Calculated properties

formula; symmetry; functional; remark; minimum optical phonon frequency ω_min at the Γ point (imaginary modes negative) [cm⁻¹]
Ir₄NiW₅; P4/mmm, #123; PET-OMat-S (machine-learned potential); -; 49.63
FeTaTe₂; P3m1, #156; rVV10; -; 87.90
Au₂GaZr; Fm-3m, #225; PBEsol+SOC; -; 84.97
Co₂Ni₂Pt; R-3m, #166; DFT (PBEsol); -; 72.88
AsInSeZn; R3m, #160; PET-MAD-S 1.6+D3(BJ) (machine-learned potential); -; 48.94
Zn5S2SeTe2; I-4m2; Stillinger-Weber (force field); -; 59.05
C₂NbV₂; R-3m, #166; SevenNet-0 (machine-learned potential); -; 153.0
AgLaNiSi₂; P4/nmm, #129; DFT (PBEsol); -; 95.01
Co₄Ga₅Mn; P4/mmm, #123; DFT (PBEsol); -; 75.90
Mn₂Rh₃Sb; P-3m1, #164; DFT (PBEsol); -; 126.0
Ga₂Mg₄Sr; Cmmm, #65; PET-OMAD-S (machine-learned potential); -; 77.60
SrMoNiP2; I-4m2; PET-OMat-S (machine-learned potential); -; 93.09
BaAl2Sn2; I4/mmm; DFT (PBEsol); -; 46.56
Cu₂Li₂S₄Ti; I-42m, #121; DFT (PBEsol); -; 86.91
GaMg₄Zn; P4/mmm, #123; PET-OMat-S (machine-learned potential); -; 64.25
Ga₃InN₂Sb₂; R3m, #160; DFT (PBEsol); -; 31.63
Al₂CuNi; Fm-3m, #225; DFT (PBEsol); -; 142.0
HfMoZr; I4mm, #107; MACE-MPA-0 (machine-learned potential); -; 92.08
FeGe₃V₄; I4/mcm, #140; MACE-MPA-0 (machine-learned potential); -; 63.81
HfPd2Au6; C2/m; DFT (PBEsol); -; 70.65
Hf₂MoSi₂Ti; P2₁/m, #11; DFT (PBEsol); -; 95.37
Al₂B₆Mg; P6/mmm, #191; DFT (PBEsol); -; 249.4
AlCoTi; P6₃/mmc, #194; EAM (force field); doubtful: it relaxed to a cell whose proportions differ from the given one's by over 8%; -47.85
K2CaSn2S4; C2/m; SevenNet-l3i5 (machine-learned potential); -; 37.83
AuCa₂Ga; Amm2, #38; DFT (PBEsol); -; 85.70
Mg₄Rh₅Sc; P4/mmm, #123; DFT (PBEsol); -; 66.52
Ag₂Cu₄Ni; R3m, #160; MACE-MPA-0 (machine-learned potential); -; 36.10
MgScNi; P4/mmm; DFT (PBEsol); -; 95.24
Mo₂TaW; Imm2, #44; SevenNet-l3i5 (machine-learned potential); -; 118.1
AlInPt₄Y₂; P-3m1, #164; PET-MAD-S 1.6 (machine-learned potential); -; 61.68
Al₄InPSb₄; I-4, #82; PET-OMAD-S (machine-learned potential); -; 62.68
Co7Ni2; P-31m; DFT (PBEsol); -; 132.7